r2SCAN+rVV10 predicts that H-terminated Si(111) (one H per top Si atom) with 5.2 HCl per nm² adsorbed (1.15 nm² surface cell) (remark: a rebuilt layer, which a real surface needn't reach; from a provisional projection) has a mean ICOHP of the intact back bonds to Si before the modification (surface Si bonded to 1 H of the added atoms) of -5.53 eV and a mean ICOHP of the intact back bonds to Si after the modification (surface Si bonded to 1 H of the added atoms) of -5.58 eV.